Simulation summary

Na8InHg3Pb4 (P-6m2), +3% biaxial strain in the (0001) plane, other dimensions held | DFT (PBE) | mean nearest-neighbour distance 3.261 Å | minimum first-shell coordination distance d_min of Hg 3.124 Å | maximum first-shell bond length around mercury 3.763 Å
Ta2W2CN3 (Imm2), -1.2% uniaxial strain along [100] | r2SCAN meta-GGA | density of states within about 0.2 eV of the Fermi energy 0.256 states/eV per atom | energy relative to the unstrained structure 3.142 meV/atom | uniaxial stress (+ tensile, − compressive) -7.617 GPa
HfZrNbN3 (P-3m1), +1.5% biaxial strain in the (0001) plane | DFT (PBEsol) | density of states within about 0.4 eV of the Fermi energy 0.356 states/eV per atom | energy relative to the unstrained structure 7.137 meV/atom | average in-plane normal stress (+ tensile, − compressive) 7.123 GPa
YLuSi2O7 (C2), -0.8% uniaxial strain along [001] | r2SCAN meta-GGA | cell parameter a 6.841 Å | unit-cell parameter b 8.947 Å | cell length c 4.695 Å | density 5.102 g cm⁻³ | mean nearest-neighbour distance 1.736 Å | minimum first-shell coordination distance d_min of Y 2.240 Å
Ti5V2C2N5 (R3m), -1.5% biaxial strain in the (0001) plane | PET-OMAD-S (machine-learned potential) | energy relative to the unstrained structure 6.520 meV/atom | average in-plane normal stress (+ tensile, − compressive) -7.608 GPa
YNb (Cm) | DFT (PBE) | cell parameter a 9.317 Å | unit-cell parameter b 6.008 Å | cell length c 6.043 Å | density 6.137 g cm⁻³ | mean nearest-neighbour distance 2.903 Å | ∠(a, c) of the conventional cell 119.2 deg
B3Sb2As (Imm2), -1.5% biaxial strain in the (001) plane | TASK | effective mass of electrons 0.28 m_0
Mn2ZrTiO6 (R3), +1.2% biaxial strain in the (0001) plane | rigid-ion Morse (force field) (remark: not the ground state) | average volume per atom 11.9 A^3/atom
MgZn2O3 (Cm), Cm order with 50% unlike pairs | rVV10 (remark: doubtful: it includes the strain energy of another functional's geometry) | E_form -1.99 eV/atom
Ba2TiSnO6 (P4/mmm), +1% uniaxial strain along [100] | DFT (PBEsol) | cell length c 4.062 Å | density 6.631 g cm⁻³ | mean nearest-neighbour distance 2.171 Å | minimum first-shell coordination distance d_min of Ba 2.860 Å | maximum first-shell bond length around barium 2.895 Å | average transverse strain -0.229 %
ordered Pb2Sn0.25Si0.25Ge0.5 (I4/mmm) | DFT-LDA (remark: without LO-TO splitting) | highest phonon wavenumber at q = 0 (without LO–TO splitting) 175 1/cm
K4BePAs (R3m) | RPBE+D3 | effective mass of electrons 0.30 m_0
Bi2Te3, two-dimensional (2D) nanosheet, +2.25% biaxial strain in its plane | DFT-LDA | theoretical direct gap Eg,dir 1.210 eV
LaLuAl2O6 (Pmma) | SevenNet-0 (machine-learned potential) | E_form -3.31 eV/atom
rock-salt LaTe (Fm-3m) | DFT (PBEsol) (remark: without LO-TO splitting) | highest phonon wavenumber at q = 0 (without LO–TO splitting) 156 1/cm
barium monoferrite (BaFe2S4) (I4/m), +2% uniaxial strain along [100], other dimensions held | DFT (PBE) | magnetic moment per atom 0.00 μ_B/atom
PbTi2SnO6 (P4/mmm) | DFT-LDA | harmonic mean of the directional hole effective masses 0.387 m_0
Al8NAs4Sb3 (P3m1) | PET-OMat-S (machine-learned potential) | average volume per atom 24.1 A^3/atom
Cu2ScN2I (I-4m2) | BLYP (remark: without LO-TO splitting) | highest phonon wavenumber at q = 0 (without LO–TO splitting) 487 1/cm
Ag3Cu3Sn2 (Amm2), +0.8% biaxial strain in the (001) plane | PET-OMat-S (machine-learned potential) | average volume per atom 17.2 A^3/atom
HfZrTiN3 (P3m1) | vdW-DF2 (remark: doubtful: the k-mesh, or the interpolation on it, may be too coarse) | density of states within about 0.2 eV of the Fermi energy 0.348 states/eV per atom
Co2Ni2SiGe3 (Pm) | r2SCAN meta-GGA | average nearest-neighbor distance at the 10-coordinate Co site 2.510 Å
FeTeSe (Pmn21), +1.5% uniaxial strain along [010] | B3LYP | theoretical bandgap 1.67 eV
LaFeO3 (P3m1), on the lattice of LaScO3 | PW91+U | magnetic moment per atom 1.00 μ_B/atom; vs observed: unstrained LaFeO3 (orthorhombic perovskite, Pnma): saturation moment per atom = 0.0088 μB (single crystal, in a saturating field, weak ferromagnetic moment of canted antiferromagnet)
PdGe (P63mc), on the lattice of PbGe | MACE-MPA-0 (machine-learned potential) | lowest q = 0 optical phonon frequency ν_opt (minus sign if imaginary) 12.36 1/cm
HfMoCN (P3m1) | DFT (PBEsol) | average volume per atom 11.0 A^3/atom
Hf5VC4 (P-3m1) | PET-OMat-S (machine-learned potential) | C11 326.3 GPa | C12 76.46 GPa | C13 54.76 GPa | C33 322.7 GPa | C44 -79.83 GPa
HfSSe (Pm), -1% biaxial strain in the (001) plane | PBE0@PBE (remark: doubtful: the smearing may have much effect on the result) | theoretical direct gap Eg,dir 1.662 eV
GeSi2C3 (I-4m2), on the lattice of PbSi2C3 | PET-OMat-S (machine-learned potential) | C44 148.9 GPa
FeMnCdPb (P4mm), at 6 GPa | DFT (PBEsol) | volumetric change -6.218 %
ordered GeS0.125Se0.875 (Cm) | rev-vdW-DF2 | cell parameter a 8.794 Å | unit-cell parameter b 7.722 Å | cell length c 10.92 Å | density 5.221 g cm⁻³ | mean nearest-neighbour distance 2.559 Å | ∠(a, c) of the conventional cell 90.18 deg
ordered NiCl1.5Br0.5 (C2/m), +1% biaxial strain in the (001) plane | DFT-LDA | harmonic mean of the directional hole effective masses 1.095 m_0 | largest local spin magnetic moment μ_spin 1.400 μB